Calculated properties

Formula  Symmetry  System  Method  Remark  Result
reaction TiCpCl3* + H* → TiCpCl2* + HCl* on Al-terminated Al3Ti(110) precovered with 17.1 H per nm²  -  surface cell area 1.4 nm²  r²SCAN+rVV10//rev-vdW-DF2  the same calculation in rev-vdW-DF2 missed its lab check on clean surfaces' barriers; the layer rearranges into a higher form than its reference, and a lower one may exist; the search may have missed a lower arrangement of the layer  barrier height from the separately adsorbed reactants 2.71 eV
SiO2 on Si(001) under 1.5% biaxial compression  -  Si atom (bonded to 1 O at 1.62 Å and 3 Si at 2.31 to 2.32 Å; bonded to the added O; 8.7 Å into the Si from the other interface) at interstitial O (charge 0; 8.1 Å into the Si from the interface) in a stack  HSE06  one small model of the interface  IAO atomic charge of silicon in the electronic ground state 0.57 e
the reaction NH* → H* + N* on Al-terminated Ni2Al3(10-11)  -  -  rev-vdW-DF2  -  N–H distance in the transition state, breaking bond 1.46 angstrom; magnitude of the imaginary frequency at the transition state in the rigid-slab approximation 1565 cm^-1; q_Bader(ads) at the TS -2.35 e; ΔE_ZPE‡ for the forward reaction -0.18 eV
monoclinic ZrO2  P21/c  Ca on Zr's site next to Ti on Zr's site, charge -2  r2SCAN  such values missed their lab check  O 1s binding energy shift relative to defect-free bulk in the initial-state approximation (single atom 3.1 Å from the defect centre) -0.73 eV; O 1s binding energy shift relative to defect-free bulk in the initial-state approximation (single atom 3.2 Å from the defect centre) -0.34 eV; O 1s binding energy shift relative to defect-free bulk in the initial-state approximation (single atom 3.3 Å from the defect centre) -0.83 eV; O 1s binding energy shift relative to defect-free bulk in the initial-state approximation (single atom 3.6 Å from the defect centre) -0.30 eV; O 1s binding energy shift relative to defect-free bulk in the initial-state approximation (single atom 3.9 Å from the defect centre) -0.68 eV; O 1s binding energy shift relative to defect-free bulk in the initial-state approximation (single atom 4.1 Å from the defect centre) -0.34 eV
bare Al(111) surface  -  band of the bend of CH bonded to two C (mixed with the C-C stretch of CH bonded to two C; bend of CH bonded to two C and Ru; the highest in wavenumber of 6 such; one mode per cell) at the reacting site after the step RuCp2 → Ru(C5H5)* + C5H5*, cell area 1.1 nm²  rev-vdW-DF2  such values missed their lab check in r2SCAN+rVV10; the product may have lower forms  harmonic vibrational wavenumber ν̃ 1396 cm^-1
Ru  P63/mmc  C-N pair (interstitial C and interstitial N), 96-site supercell, 4.29 Å apart, sharing no host neighbours, C beside 6 Ru, N beside 6 Ru  PBEsol on rescaled r²SCAN geometries  not checked against measurements; may not be converged with the k-mesh  binding energy Eb (positive values indicate an attractive interaction) 0.017 eV
amorphous oxide of In and Ga in the atomic ratio 1:5  -  O atom (neighbours Ga at 1.81 Å (which has 4 O), Ga at 1.84 Å (4 O), Ga at 2.04 Å (3 O); 2.94 Å from the defect) at an O vacancy (charge 0; the missing O was bonded to 4 Ga; nearest metals Ga at 1.5 Å, Ga at 2.0 Å, Ga at 2.3 Å, Ga at 2.4 Å and Ga at 3.3 Å), spectral broadening 1 eV, measured ZnO peak used as the energy calibration standard  LAK with a full core hole on r²SCAN geometries  not checked against measurements; a learned potential made the glass  absolute height of the 1st of 2 peaks in the oxygen K-edge absorption spectrum 1.12 Mb; O K-edge XANES peak height (absolute cross section, 2nd of 2 peaks) 0.42 Mb
non-crystalline In–Ga–Zn oxide with [In]:[Ga]:[Zn] = 3:1:1  -  In atom (bonded to 5 O; 2.62 Å from the defect) at interstitial H (charge +1; as a hydroxyl; nearest metals Zn at 2.4 Å, In at 2.6 Å, In at 2.7 Å, In at 2.8 Å and In at 3.4 Å)  LAK on r²SCAN geometries  such values missed their lab check, which had only other elements; a learned potential made the glass  QCC C_Q for In-115 -270 MHz
non-crystalline In–Ga–Zn oxide with [In]:[Ga]:[Zn] = 2:3:1  -  O atom (neighbours Ga at 1.85 Å (which has 4 O), In at 2.09 Å (5 O), In at 2.17 Å (5 O); 2.74 Å from the defect) at an O vacancy with one H 3.4 Å away (charge -1; as H on metal; the missing O was bonded to 2 In, 1 Ga and 1 Zn; the metals nearest to the vacant site are In at 1.5 Å, In at 1.8 Å, In at 2.6 Å, In at 2.8 Å and Ga at 3.4 Å)  LAK on r²SCAN geometries  such values missed their lab check; a learned potential made the glass; metals trap two of the electrons, and in HSE06 such forms are almost never as stable as charge +1  NQCC C_Q for ¹⁷O 5.41 MHz; quadrupolar asymmetry parameter ηQ 0.28
wurtzite ZnO  -  missing Zn atom neighboring a Li atom occupying a Zn lattice site (v_Zn–Li_Zn), charge -1, spin 1, about C1 symmetry, nucleus: Zn with 4 O at 1.93 to 2.01 Å, 3.97 Å from the atom with the most spin  r²SCAN on HSE06 geometries  the isotropic part lacks core polarization  ⁶⁷Zn isotropic hyperfine interaction A_iso -9.03 MHz; axial hyperfine parameter b(⁶⁷Zn) (where A∥ = a + 2b) 1.26 MHz
aqueous reaction of the OH⁻ ion with Al(OH)2(H2O)–OSi(OH)3 (a molecular model of aluminum silicate) to cleave the Al–O linkage  -  3 extra explicit H2O, [etchant] = 1 M, hydrolysis pathway  ωB97M-V/C-PCM//B3LYP-D4  this method missed its lab check; includes the metal's uptake of water; the metal may hold too few waters; forms with a further bridge, which can be much lower, were left out  ΔG of the reactant complex vs. separated reactants (25 °C) -90.1 kJ mol⁻¹; free energy barrier to Al–O bond breaking measured from the isolated reactants at 25 °C -37.7 kJ mol⁻¹; relative Gibbs energy of the post-reaction complex (25 °C, separated reactants as zero) -70.9 kJ mol⁻¹
polar orthorhombic (Pca21) Hf0.5Zr0.5O2 with La on 6.25% of the cation sites and Ta on 6.25% of the cation sites  -  (001) film at +2% biaxial strain, one quasi-random Hf14Zr14La2Ta2O64 cell  r²SCAN+rVV10  -  ECN of Ta 6.1; average bond length of Ta 2.037 angstrom; ECN of O 3.2; average bond length of O 2.145 angstrom
clean NiAl(110) surface  -  Cl atom (bonded to W, and to Al of the surface; Cl-W 2.73 Å, Cl-surface Al 2.26 Å; one of 2 alike) of intact adsorbed WCl6, adsorbed at a surface density of 1.08 × 10¹⁴ per cm²  r²SCAN ΔSCF on r²SCAN+rVV10 geometries  its lab check passed, but had no case like this; partly dissociated, with a bond stretched by over 18%; may be in another magnetic state; at best metastable, as a reacted form is lower  Cl 2p3/2 core-level binding energy (CLBE, Fermi-level reference, aligned to one measured peak) 198.08 eV
wet-etch scission of the Si-Si bond of the boron-doped silicon model cluster SiF3-SiH2BH3⁻ by OH⁻  -  3 added explicit waters, c(etchant) = 1 mol/L, along the associative path  ωB97M-V/SMD//B3LYP-D4  this method missed its lab check; no saddle was found, so a constrained structure stands in for it; continuum solvation is poor at so high a charge  electronic energy of TS1 (Si–O bond formation and H transfer) relative to the separated reactants -25.9 kJ mol⁻¹
gas-phase protolysis Ru(acac)2(CO)2 + HCOOH → Ru(HCOO)(acac)(CO)2 + Hacac  -  Hacac: acetylacetone (enol), acac: acetylacetonate  PW6B95-D3(BJ) on a saddle from the learned potential OrbMol-v2  not checked against measurements; DFT didn't confirm this saddle  electronic energy of the singlet transition state relative to the separated reactants 20.9 kJ mol⁻¹
Al2O3 (amorphous) on In2O3(001) (bixbyite)  -  In atom (bonded to 4 O at 2.15 to 2.27 Å and 1 In at 2.82 Å; 2.2 Å from the defect's centre; 1.3 Å into the bixbyite In2O3 from the interface) at an O vacancy (charge 0; 0.1 Å into the amorphous Al2O3 from the interface) in a stack  HSE06 ΔSCF  atoms' shifts narrowly missed their lab check; one small model of the interface; includes a wider rearrangement of the stack  core-level In 3d binding-energy shift (relative to the mean line inside the bixbyite In2O3 without the defect) -0.11 eV
metal-insulator-metal structure with Pt(111) electrodes and an amorphous HfO2 dielectric  -  Pt atom (bonded to 1 O at 2.02 Å and 9 Pt at 2.62 to 3.04 Å; bonded to the added O; 2.3 Å into the electrode from the electrode's outer plane) at interstitial O (2.9 Å into the electrode from the electrode's outer plane) in a stack  LAK ΔSCF on r²SCAN geometries  atoms' shifts narrowly missed their lab check; one small model of the interface; the stack has a lower, rebuilt form; includes a wider rearrangement of the stack  Pt 4f core-level shift (CLS) referenced to the mean binding energy within the electrode in the absence of the defect 0.55 eV
amorphous In-Zn oxide (In:Zn = 1:1)  -  O atom (bonded to 3 In; 3.48 Å from the defect) at interstitial H (charge +1; as a hydroxyl; nearest metals In at 2.6 Å, In at 2.7 Å, In at 2.8 Å, Zn at 3.0 Å and In at 3.1 Å)  HSE06 on r²SCAN geometries  such values missed their lab check; a learned potential made the glass  NQCC C_Q for ¹⁷O 2.57 MHz
reactant complex of the gas-phase abstraction Ir(Me-amd)(CO)2 + NH2 → Ir(CH3NC(CH3)NCH2)(CO)2 + NH3  -  doublet; Me-amd: N,N'-dimethylacetamidinate  PW6B95-D3(BJ)//ωB97X-D3(BJ)  not checked against measurements  ΔH_298 with respect to the isolated reactants -40.5 kJ mol⁻¹
RuSi  #221  bound I–vacancy pair, with the vacancy on the Si site,, 8 Ru and 6 Si around the iodine atom  r2SCAN  not checked against measurements; the small cell strains the interstitial, raising its energy  interstitial I–vacancy binding energy without zero-point correction (positive = attractive) 6.22 eV; binding energy Eb between the vacancy and the I interstitial (zero-point vibrations included, positive if binding is favourable) 6.22 eV
NiCp(NO) adsorbed on Ni-terminated δ-Ni2Si(100) (axes b < a < c) precovered with 7.6 H per nm²  -  surface cell area 1.05 nm²  rev-vdW-DF2  the layer rearranges into a higher form than its reference, and a lower one may exist  adsorbate net charge from Bader charge analysis -0.25 e; ΔWF on adsorption -0.74 eV; top harmonic vibrational frequency of the adsorbed species 3128 cm^-1
first transition state in the aqueous cleavage of the Si-O bond of SiF3-OSn(OH)3 (a cluster model of a silicate of Sn) by H3PO4  -  3 further explicit waters, etchant at 1 mol/L, associative path; at this point: Si-O forms  B3LYP-D4/C-PCM  -  Si–O distance to the leaving group 1.572 angstrom; magnitude of the imaginary frequency ν‡ 65 cm^-1; length of the forming Si–O bond 2.454 angstrom; bond angle between the attacking and departing groups 84 degrees
non-crystalline In–Ga–Zn oxide with [In]:[Ga]:[Zn] = 1:1:4  -  O atom (bonded to 1 In and 3 Zn; 3.77 Å from the defect) at an O vacancy (charge +2; the missing O was bonded to 2 In and 2 Zn; nearest metals Zn at 2.2 Å, Zn at 2.2 Å, Ga at 2.7 Å, In at 2.8 Å and In at 2.9 Å)  r2SCAN  not checked against measurements; a learned potential made the glass; without the cell's charged background, about 0.2 eV higher per unit of positive charge; with the core hole its sign may differ  initial-state ΔBE(O 1s) vs. the O mean in the defect-free film -0.12 eV; initial-state O 1s core-level shift (CLS) from the same atom's binding energy in the pristine structure 0.20 eV
ordered AlSb0.5As0.5  #115  Co atom occupying an Al lattice site (Co_Al), atomically ordered alloy  r²SCAN+rVV10 with HSE06 band edges  such peaks were too low in GaN; this method missed its lab check on levels  peak photon energy emitted if electron capture by the 0 charge state is radiative 0.60 eV